Computed values

orthorhombic Hf0.5Zr0.5O2 between TiN(111) electrodes, Hf atom (bonded to 5 O at 2.05 to 2.42 Å and 1 Ti at 3.03 Å; 3.8 Å from the defect's centre; 2.7 Å into the orthorhombic Hf0.5Zr0.5O2 from the electrode's outer plane that the polarization points away from) at F on O's site (1.4 Å outside the electrode's outer plane that the polarization points away from) in a stack | r²SCAN ΔSCF (remark: atoms' shifts narrowly missed their lab check; one small model of the interface; atoms move off their sites; the stack's own moments are left out; a final state screened by an electron from the metal, up to 1 eV under the poorly screened one; the oxide's binding energies are probably too high) | Hf 4f binding energy relative to gas-phase HfF4 (solid referenced to the Fermi level, gas to the vacuum level): -9.17 eV
wurtzite aluminium nitride in #186, N_i–Sc_Al complex, lowest-energy structure taken separately for each charge | DD-r²SCAN (remark: not checked against measurements) | (1+/0) CTL above the VBM: 2.26 eV | dε(+1/0)/dP, referenced to the VBM: -9 meV/GPa | pressure coefficient of E_C − ε(+1/0): 53 meV/GPa
Ni-Al compound Ni2Al3 in #164, Nb diffusing by the vacancy mechanism, replacing nickel, with a nickel-site vacancy as its partner | optB86b-vdW on r²SCAN geometries (remark: not checked against measurements; may not be converged with the cell's size) | solute–vacancy binding energy (positive = attractive): 1.35 eV
alpha-calcium difluoride, Ar_i, Δμ_i = 0 for all elements, relative to the elemental phases | r²SCAN with HSE06 band edges (remark: a lower state may be missing; not checked against measurements) | ΔH_f (E_F = E_VBM + E_g/2): 3.40 eV | stable charge state q at midgap E_F: 0.00 e
diamond (carbon), C_i–Be_C complex, charge -1, spin 1/2, about C1 symmetry, nucleus: C with 3 C at 1.51 to 1.53 Å and 1 Be at 1.65 Å, 2.25 Å from the atom with the most spin | r²SCAN on HSE06 geometries (remark: this charge is never the stable one) | Voronoi atomic spin population ρ: 0.059 electrons
hydroxylated α-Al2O3(0001) surface with 15.3 bridging OH groups per nm², band of the skeletal bend at C bonded to O and Ru (mixed with the skeletal bend at Ru bonded to six C and O; the higher in wavenumber of 2 such; one mode per cell) at the reacting site after the step Ru(chd)(CO)3 → Ru(chd)(CO)2* + CO (chd = 1,3-cyclohexadiene), slab model with a cell area of 1.4 nm² | r²SCAN+rVV10 (remark: such values missed their lab check in r2SCAN+rVV10; the product may have lower forms; less sure, as it couples to atoms that were held) | harmonic vibrational frequency: 568 cm⁻¹
Ga_As near the Al2O3/cation-terminated In0.5Ga0.5As(001) interface, depth 8.0 Å into In0.5Ga0.5As from interface 1 (top cation-terminated In0.5Ga0.5As(001)/Al2O3 interface), bonded to 2 Ga and 2 In | hybrid DFT (HSE06) (remark: one site in one model) | net spin moment of the cell at charge +2: 0.00 Bohr magnetons | nearest-neighbour distance of the Ga atom (Ga–Ga), q = +2: 2.423 angstrom | atomic charge of Ga in the intrinsic atomic orbital basis, charge state +2: 0.04 e
reaction Rh(EtCp)(cod)* → Rh(cyclo[CCH2CH2CHCHCH2CH2CH])(EtCp)* + H* on Rh(211) precovered with 7.9 O per nm², 1.78 nm² cell, cod: 1,5-cyclooctadiene | harmonic transition-state theory on rev-vdW-DF2 (remark: this method missed its lab check on clean surfaces' barriers; the layer rearranges into a higher form than its reference, and a lower one may exist; may be too fast, as any rise to the separated fragments isn't counted) | log10 k_fwd (s⁻¹) at 200 °C: 4.8 | log10 k_fwd (s⁻¹) at 300 °C: 6.0 | log10 k_fwd (s⁻¹) at 400 °C: 7.0 | log10 of the reactive sticking coefficient at 300 °C, neglecting site blocking by the layer: -0.1
amorphous oxide of Ga and Zn in the atomic ratio 2:1, O atom (bonded to 2 Ga and 1 Zn; 2.77 Å from the defect) at interstitial H (charge +1; as a hydroxyl; nearest metals Zn at 2.3 Å, Ga at 2.4 Å, Ga at 2.9 Å, Zn at 3.0 Å and Ga at 3.1 Å) | DFT (r2SCAN) (remark: not checked against measurements; a learned potential made the glass; includes a lasting rearrangement of the glass; without the cell's charged background, about 0.2 eV higher per unit of positive charge; with the core hole its sign may differ) | initial-state O 1s core-level binding energy shift relative to the O average in the defect-free film: -0.10 eV | initial-state O 1s core-level shift (CLS) from the same atom's binding energy in the pristine structure: -0.14 eV
amorphous oxide of Ga and Zn in the atomic ratio 5:1, O atom (neighbours Ga at 1.91 Å (which has 5 O), Ga at 1.92 Å (5 O), Zn at 2.02 Å (5 O); 2.94 Å from the defect) at an O vacancy (charge 0; the missing O was bonded to 2 Ga and 2 Zn; nearest metals Ga at 1.5 Å, Ga at 1.7 Å, Zn at 2.5 Å, Zn at 2.6 Å and Ga at 3.3 Å), broadening of 1 eV, energy axis shifted so the ZnO peak matches experiment | r²SCAN with a full core hole (remark: such values missed their lab check; a learned potential made the glass) | O K-edge absorption threshold (taken at a cross-section of 0.25 Mb): 531.99 eV | O K-edge XAS centroid (528–548 eV): 538.90 eV | E_peak (O K-edge XAS, peak 1 of 3): 534.9 eV | position of the 2nd of 3 oxygen K-edge absorption peaks: 539.8 eV | oxygen K-edge NEXAFS peak position (3rd peak out of 3): 542.0 eV
Mg monomer at a close-packed step on W(110) | r²SCAN+rVV10 (remark: the slab's magnetism may be an artefact) | nearest-neighbor W distance at the step foot: 2.80 angstrom | Bader charge at the foot of the step: 1.33 e | magnitude of the Hirshfeld-partitioned spin moment at the step foot: 0.00 Bohr magnetons
unterminated amorphous InGaZnO4, reaction WF6 → WF5* + F* (dissociative adsorption), computational cell spanning 1.16 nm^2 | r²SCAN+rVV10 (remark: not checked against measurements; one patch of a glass that a learned potential made; other bonds change too) | energy of reaction from isolated reactants to product: -2.59 eV